Simulation summary

BLYP gives Al2BaMg6 [P4/mmm, no. 123] a formation energy from the elements of -0.17 eV atom⁻¹.
GGA-PBEsol gives the (010) surface of PtPd5GeSi2 [Amm2] (5.6 Å film) a near-Fermi-level density of states (DOS, window half-width ≈ 0.2 eV) of 0.292 states/eV per atom.
r²SCAN+D3(BJ) predicts that a Mo-on-Ti substitution (Mo(Ti)) (site 1 of 5) in Ga11Ti5 [P4mm, no. 99] (x_Mo = 10%) has a near-Fermi-level density of states (DOS, window half-width ≈ 0.4 eV) of 0.400 states/eV per atom.
r²SCAN predicts that a neutral Ru-site vacancy (V(Ru)) (4-fold site) in P4Ru6Sc [P-6m2, no. 187] (33-atom host supercell) has a mean outward NN displacement Δr around the defect of -0.012 angstrom and a max. displacement of host atoms of 0.087 angstrom.
HSE gives BrHIn [C2/m, no. 12] (remark: doubtful: it includes the strain energy of another functional's geometry) a formation energy from the elements of -0.47 eV atom⁻¹.
GGA-PBEsol gives Al8InSr5 [R-3m, no. 166] a near-Fermi-level density of states (DOS, window half-width ≈ 0.4 eV) of 0.467 states/eV per atom.
HSE predicts that a Ga-on-Nb substitution (Ga(Nb)) in 2H-niobium diselenide (1/8 substitution) (remark: doubtful: it includes the strain energy of another functional's geometry) has an energy of substitution of 2.24 eV.
HSE gives a (110)-oriented surface of As2Ga3P [Cmc2_1, no. 36] (11.6 Å thick film) a calculated smallest valence-to-conduction band gap at the same k-point of 2.168 eV.